Calculated properties

With DFT-PBEsol, we obtain for a neutral Cs vacancy (Vac_Cs) (site 1 of 2) in rhombohedral Cs2NaVF6 (R-3m, No. 166) (40-atom simulation cell) a mean outward shift of the defect site's first shell of neighbours of 0.037 Å and a largest shift of a host atom of 0.295 Å. Calculations on tetragonal Ag3Te2 (P-421m, No. 113) with DFT (LDA) (remark: doubtful: it includes the strain energy of another functional's geometry) yield an energy of formation of 0.0 eV per atom. Calculations on a substitutional As impurity at the Sn site (As_Sn) in tetragonal SrIr2SnSb (P4/nmm, No. 129) (doped with 25% arsenic) with MGGAC yield a density of states within about 0.4 eV of the Fermi level of 0.514 states/eV per atom. Calculations on a substitutional In impurity at the Pd site (In_Pd) (next to 4 Ca and 8 Pd) in tetragonal CaTaPd6 (P4/mmm, No. 123) (1-in-24 replacement) with DFT-r2SCAN (remark: doubtful) yield a density of states within about 0.4 eV of the Fermi level of 0.192 states/eV per atom. With WC, we obtain for tetragonal Fe4Zn3 (I4/mmm, No. 139) a density of states within about 0.2 eV of the Fermi level of 0.825 states/eV per atom, a spin polarisation near the Fermi level of -11.50 % and a largest spin moment on one atom of 2.188 μB. With DFT-HSE06, we obtain for the (110) face of tetragonal GeSiC (I41md, No. 109) (t_film = 5.9 Å) (remark: doubtful: it includes the strain energy of another functional's geometry) a surface energy of 2.0 J/m². With r²SCAN+rVV10, we obtain for the (010) face of monoclinic Rh4NiZn (C2/m, No. 12) (t_film = 11.8 Å) a density of states within about 0.2 eV of the Fermi level of 1.518 states/eV per atom. With DFT-r2SCAN, we obtain for Sb substituting for Se (next to 2 Hg and 2 Zn) in CdHg2Zn2Se5 (F222) (1 in 15) a substitution energy of 1.9 eV. Calculations on the (100) surface of HfRhNiZn (I-4m2) (6.0 Å film) with AM05 yield a work function of 3.8 eV. Calculations on the (001) face of monoclinic Ti3Nb2C4 (C2/m, No. 12) (t_film = 6.5 Å) with DFT-r2SCAN yield a work function of 3.4 eV. With DFT-PBEsol, we obtain for NaLi3Ru4O8 (C2/m) a density of states within about 0.4 eV of the Fermi level of 0.487 states/eV per atom and an energy of mixing from LiRuO2 and NaRuO2 in the Pnnm structure of 4.698 meV/atom. Calculations on the (001) face of monoclinic La2Rh2Zn (C2/c, No. 15) (t_film = 11.5 Å) with DFT-r2SCAN yield a mean distance to the nearest neighbour of 2.593 Å, a distance between the film's outermost nuclei of 10.58 Å and a shortest distance between two atoms of 2.428 Å. Calculations on a sheet of AlAsSiS (P3m1) (1 layer) with r²SCAN+D4+SOC yield a hole mass (harmonic mean over directions) of 0.181 m_e. With DFT-HSE06, we obtain for a substitutional Hf impurity at the Zr site (Hf_Zr) (site 2 of 2) in rhombohedral Zr3V2C5 (R-3m, No. 166) (1-in-12 replacement) (remark: doubtful: the cells may differ in a second way, such as a distortion that only some of them made, so their differences needn't come from the stated change) a density of states within about 0.4 eV of the Fermi level of 0.153 states/eV per atom. Calculations on the (100) face of tetragonal Cu4Al (I4/m, No. 87) (t_film = 8.6 Å) with DFT-r2SCAN yield a calculated band gap of 0.0 eV. Calculations on trigonal AlGeS3 (P-31m, No. 162) with mBJ yield a median energy of the optical transitions of 6.845 eV. With r²SCAN+rVV10, we obtain for monoclinic Nb6Co2BiSb (Pm, No. 6) a calculated band gap of 0.0 eV. With DFT-r2SCAN, we obtain for Cs2P3 (Fmmm) an energy of formation of -0.6 eV per atom. With DFT-PBEsol, we obtain for monoclinic Sn6S2SeTe3 (C2/m, No. 12) a lowest optical phonon at the zone centre (negative if imaginary) of 10.75 cm⁻¹. With r²SCAN+rVV10, we obtain for a two-dimensional structure of monoclinic ordered PtSe1.5Te0.5 (C2/m, No. 12) (2-layer-thick film) a mean distance to the nearest neighbour of 2.535 Å, a height between the outermost atoms of 8.630 Å and a mean spacing of the layers of 5.529 Å. With DFT-PBEsol, we obtain for neutral antisite Ge on the Si sublattice (Ge_Si) (site 2 of 7) in monoclinic GeSi13 (C2, No. 5) (56-atom simulation cell) a mean outward shift of the defect site's first shell of neighbours of 0.038 Å and a largest shift of a host atom of 0.039 Å. Calculations on the (10-10) surface of Pd6Cu2Ge (P-62m) (12.5 Å film) with DFT-HSE06 yield a density of states within about 0.2 eV of the Fermi level of 0.267 states/eV per atom. Calculations on a neutral C vacancy (Vac_C) (site 1 of 2) in orthorhombic V4C3 (Cmmm, No. 65) (supercell size: 28 atoms, chemical potential limit: V-rich) with DFT-PBEsol yield a defect formation energy of 0.9 eV. Calculations on the (110) face of monoclinic Pb6S5 (C2/m, No. 12) (t_film = 5.9 Å) with PET-MAD-S 1.6 (machine-learned potential) yield a surface energy of 0.3 J/m². Calculations on neutral antisite Al on the Sn sublattice (Al_Sn) in tetragonal Ti2AlSn (P4/mmm, No. 123) (32-atom supercell, elemental reference states) with DFT-PBEsol yield a defect formation energy of -0.1 eV. With rMS-RPBEl, we obtain for the (110) face of tetragonal ordered ScSe0.8S0.2 (I4/m, No. 87) (t_film = 12.0 Å) a density of states within about 0.2 eV of the Fermi level of 0.470 states/eV per atom. With DFT-r2SCAN, we obtain for monoclinic La3BiTe2 (C2/m, No. 12) an elastic Debye temperature of 203.9 K. With WC, we obtain for orthorhombic ordered Sr0.5Ca0.5PdP (Pmm2, No. 25) (remark: doubtful: it includes the strain energy of another functional's geometry) an energy of mixing from CaPdP and SrPdP in the Pmc21 structure of 10.5 meV/atom. With MACE-MPA-0 (machine-learned potential), we obtain for tetragonal ZrPd2Zn2 (P4/mbm, No. 127) a shear modulus (Hill average) of 43.41 GPa, a Young's modulus (Hill average) of 117.2 GPa, an elastic constant C11 of 178.1 GPa, an elastic constant C12 of 105.7 GPa, an elastic constant C13 of 97.96 GPa and an elastic constant C33 of 208.1 GPa. Calculations on a neutral In vacancy (site 3 of 5) in a sheet of In5GaTeSe5 (36-atom cell) with BEEF-vdW (remark: doubtful) yield a work function of 5.7 eV. Calculations on monoclinic ordered Cd0.8Mg0.2S0.6Se0.4 (Cm, No. 8) with DFT-PBEsol yield an energy of formation of -0.7 eV per atom. With DFT-r2SCAN, we obtain for Sn substituting for As (site 6 of 6) in Ga8PAs6Sb (Pm) (1 in 12) a substitution energy of 1.7 eV.